PET-OMat-S (machine-learned potential) predicts that YMnFeSi$_2$ (F222, orthorhombic) (under 3 GPa) has a mean atomic volume of 15.0 Å^3/atom.
HSE06 predicts that Ga3S4 (C2/m) has a calculated band-gap energy of 0.00 eV.